Calculated properties

amorphous form of InGaZnO₄, In atom (bonded to 4 O; to 5 O without the defect; 2.46 Å from the defect) at an O vacancy (charge +2; the missing O was bonded to 2 In and 1 Ga; nearest metals Ga at 2.1 Å, In at 2.5 Å, In at 2.5 Å, Ga at 2.6 Å and Ga at 3.3 Å) / LAK on r²SCAN geometries (remark: such values missed their lab check, which had only other elements; a learned potential made the glass) / ¹¹⁵In C_Q: -171 MHz